Calculated properties

With HSE06-D3(BJ)//r²SCAN+rVV10, we obtain for the reaction O-Zr(NEtMe)3* + N2H4 → O-Zr(NEtMe)2(NHNH2)* + HNEtMe (co-reactant's ligand exchange; following O-H* + Zr(NEtMe)4 → O-Zr(NEtMe)3* + HNEtMe; the grafted Zr is bonded to one O and one OH of the surface) on hydroxylated α-cristobalite SiO2(101) (single silanols, 4.9 OH/nm²) (computational cell spanning 1.63 nm^2) (remark: not checked against measurements) an adsorption energy before reaction (negative if bound) of -0.88 eV and a reaction energy (from the separated reactants to the separated products, at the best site found) of -0.28 eV.